## 3C-SiC in F-43m, Cd_C, charge +1, 3 unpaired electrons
r²SCAN results
Cd-Si bond length (4 nearest Si atoms): 2.31 Å
radial force constant kr between Cd and each of its 4 nearest Si neighbours: 11.9 eV/Å²